LiPGeO4 [I-4] | WC | formation energy: -1.95 eV/atom
ordered Sc0.5Al0.5N [P3m1] | DFT-LDA | formation energy: -1.83 eV/atom
Pt2AgTi [P-6m2] | r2SCAN meta-GGA | formation energy: -0.45 eV/atom
AlB2N2P [P3m1] | r2SCAN+SOC | formation energy: -0.73 eV/atom